Calculated properties

monoclinic MoZnHg7Mg7Se8S8 (space group Pm); r2SCAN+rVV10; theoretical density 5.39 g/cm^3; ΔE vs. competing phases 195 meV per atom; cohesive energy 3.02 eV per atom; density of states at the Fermi level 0.05 per eV per atom
rhombohedral Tm5Te8 (space group R-3m); r2SCAN+rVV10; theoretical density 7.14 g/cm^3; ΔE vs. competing phases 63 meV per atom; density of states at the Fermi level 0.34 per eV per atom
beta-ZnOHCl; r2SCAN+rVV10; theoretical density 3.68 g/cm^3; ΔE vs. competing phases -23 meV per atom; cohesive energy 3.44 eV per atom
rhombohedral ordered ScSe0.5S0.5 (space group R3m); r2SCAN; theoretical density 4.39 g/cm^3; ΔE vs. competing phases 39 meV per atom; cohesive energy 5.35 eV per atom; density of states at the Fermi level 0.14 per eV per atom
rhombohedral In2Cd2Se5 (space group R3m); r2SCAN+rVV10; theoretical density 5.67 g/cm^3; ΔE vs. competing phases 42 meV per atom; cohesive energy 3.06 eV per atom
triclinic V2CuO6 (space group P-1); r2SCAN; theoretical density 3.51 g/cm^3; ΔE vs. competing phases 22 meV per atom; cohesive energy 5.47 eV per atom
hexagonal Pt3Np (space group P63/mmc); PBEsol; theoretical density 19.86 g/cm^3; ΔE vs. competing phases 20 meV per atom; density of states at the Fermi level 3.02 per eV per atom
orthorhombic LaFeO3 (space group Pnma); r2SCAN+U+rVV10; theoretical density 6.66 g/cm^3 [measured: density = 6.705 g/cm³ (orthorhombic perovskite, Pbnm, powder, XRD Rietveld refinement)]
tetragonal Al2GeTe (space group I-42d); r2SCAN+rVV10; theoretical density 3.98 g/cm^3; ΔE vs. competing phases -1 meV per atom; cohesive energy 3.76 eV per atom
monoclinic TaTe2 (space group C2/c); r2SCAN+D4; theoretical density 8.29 g/cm^3; ΔE vs. competing phases 25 meV per atom; density of states at the Fermi level 0.29 per eV per atom [measured: TaTe2 (C2/m): density = 9.4 g/cm³]
rhombohedral Hf4CsON5 (space group R-3m); r2SCAN+rVV10; theoretical density 8.62 g/cm^3; ΔE vs. competing phases 7 meV per atom; cohesive energy 6.96 eV per atom
monoclinic VCuRb2Te2Se2 (space group C2/c); r2SCAN+rVV10; theoretical density 4.56 g/cm^3; ΔE vs. competing phases 18 meV per atom; cohesive energy 3.53 eV per atom
triclinic ordered In0.2Ga0.8As0.9P0.1 (space group P1); r2SCAN+rVV10; theoretical density 5.33 g/cm^3; ΔE vs. competing phases 20 meV per atom; cohesive energy 3.44 eV per atom
ZrTa2Be2C4 (space group R-3m); r2SCAN; theoretical density 9.46 g/cm^3; ΔE vs. competing phases 41 meV per atom; cohesive energy 7.24 eV per atom; density of states at the Fermi level 0.21 per eV per atom
monoclinic HgAg2SiO4 (space group Cc), spin polarization neglected; r2SCAN; theoretical density 7.42 g/cm^3; cohesive energy 4.00 eV per atom
AuHg (space group Pm-3m); r2SCAN; theoretical density 16.81 g/cm^3; cohesive energy 1.83 eV per atom; density of states at the Fermi level 0.346 per eV per atom
hexagonal Ga2Sc2ZnO7 (space group P63mc); r2SCAN; theoretical density 5.05 g/cm^3; ΔE vs. competing phases 42 meV per atom; cohesive energy 5.66 eV per atom
tetragonal Ta4Si5As3 (space group P4mm); r2SCAN; theoretical density 9.50 g/cm^3; ΔE vs. competing phases 19 meV per atom; cohesive energy 5.82 eV per atom; density of states at the Fermi level 0.21 per eV per atom
tetragonal ReW3BaN5 (space group P4mm); r2SCAN+rVV10; theoretical density 11.90 g/cm^3; ΔE vs. competing phases 104 meV per atom; cohesive energy 6.53 eV per atom; density of states at the Fermi level 0.22 per eV per atom
hexagonal AlGa2Au3Cu3 (space group P-62m); r2SCAN; theoretical density 11.89 g/cm^3; cohesive energy 3.57 eV per atom; density of states at the Fermi level 0.296 per eV per atom
monoclinic Ta4Hf2LuN8 (space group P2/m); r2SCAN; theoretical density 12.78 g/cm^3; ΔE vs. competing phases 118 meV per atom; cohesive energy 7.32 eV per atom; density of states at the Fermi level 0.10 per eV per atom
rhombohedral ordered Sn0.75Ge1.25O3 (space group R-3); r2SCAN; theoretical density 5.02 g/cm^3; cohesive energy 4.80 eV per atom
Zn16PbGe15Sb32 (space group P-4); HSEsol; theoretical density 5.74 g/cm^3; ΔE vs. competing phases 22 meV per atom
trigonal SiCH2 (space group P3m1); r2SCAN; theoretical density 1.66 g/cm^3; ΔE vs. competing phases 57 meV per atom; cohesive energy 4.41 eV per atom
Li6AlTa24Se49 (space group C2/m); r2SCAN+D4; theoretical density 7.82 g/cm^3; ΔE vs. competing phases 55 meV per atom; density of states at the Fermi level 0.30 per eV per atom
orthorhombic NbCeC2 (space group Pnma); r2SCAN; theoretical density 7.41 g/cm^3; cohesive energy 6.90 eV per atom; density of states at the Fermi level 0.633 per eV per atom
Tl4ZrS4 (space group P-421c); r2SCAN; theoretical density 6.01 g/cm^3; ΔE vs. competing phases 83 meV per atom; cohesive energy 3.74 eV per atom
monoclinic YLi2SiN3 (space group C2/m); r2SCAN; theoretical density 3.39 g/cm^3; cohesive energy 4.95 eV per atom
orthorhombic Ni3V (space group Pmmn); r2SCAN; theoretical density 8.68 g/cm^3; ΔE vs. competing phases 6 meV per atom; cohesive energy 4.88 eV per atom; density of states at the Fermi level 0.79 per eV per atom
Sc6Ge5Se18 (space group P-3m1); r2SCAN+rVV10; theoretical density 4.77 g/cm^3; ΔE vs. competing phases 113 meV per atom; cohesive energy 4.30 eV per atom; density of states at the Fermi level 0.62 per eV per atom
monoclinic Bi4Cs2O11 (space group C2/m); r2SCAN; theoretical density 6.68 g/cm^3; ΔE vs. competing phases 20 meV per atom; cohesive energy 3.56 eV per atom
trigonal Hf2ThS6 (space group P-31m); r2SCAN+rVV10; theoretical density 5.80 g/cm^3; ΔE vs. competing phases 108 meV per atom; cohesive energy 6.11 eV per atom